## Cd–Se bond oxidation in Cd(OH)(H2O)2-SeH (CdSe cluster model) by aqueous H2O2, 1 M etchant, +3 explicit H2O, multi-step oxidation
LC-ωPBE-D3(BJ)/SMD//B3LYP-D4 results
remark: this method missed its lab check; the metal has fewer neighbors than in many solids, so may react far more easily than its film; the metal may hold too few waters; ωB97M-V's barriers on metals are below measured ones
activation free energy at 25 °C (largest rise from the reactants or any earlier minimum): 140.7 kJ/mol
log10 of the reaction rate per bond in 1/s from the Eyring equation at 25 °C with 1 M etchant: -11.9

## oxidative attack of H2O2 together with NH3 on the Si–Si bond of the silicon model cluster Si(SiH3)2F-SiH3 in water, nonconcerted oxidation, 3 additional explicit H₂O, 1 M preformed etchant complex
r²SCAN-D4/SMD//B3LYP-D4 results
remark: this method missed its lab check
activation free energy at 25 °C (largest rise from the reactants or any earlier minimum): 24.5 kJ/mol
log10(k_Eyring/s⁻¹) per bond at 25 °C with 1 mol/L pre-associated etchant: 8.5

## aqueous oxidation of the Si-As bond of SiH2(OH)-AsH2 (a cluster model of arsenic-doped silicon) by ClO⁻, 3 additional explicit water molecules, 1 M etchant, stepwise oxidation, alternative to the lowest pathway found
ωB97M-V/C-PCM//B3LYP-D4 results
remark: this method missed its lab check; only the oxidant's O transfer was searched, and its Cl transfer may be much faster
activation free energy at 25 °C (largest rise from the reactants or any earlier minimum): 42.8 kJ/mol

## cleavage of the Al–P bond by HBr in water for the AlCl2(H2O)-PH2 cluster model of AlP, route starting with metal binding of the new group, in 1 M pre-associated etchant with 3 extra explicit solvent waters
LC-ωPBE-D3(BJ)/SMD//B3LYP-D4 results
remark: this method missed its lab check; the metal has fewer neighbors than in many solids, so may react far more easily than its film; the metal may hold too few waters; ωB97M-V's barriers on metals are below measured ones
activation free energy at 25 °C (largest rise from the reactants or any earlier minimum): 44.3 kJ/mol
log10(k_Eyring/s⁻¹) per bond at 25 °C with 1 mol/L pre-associated etchant: 5.0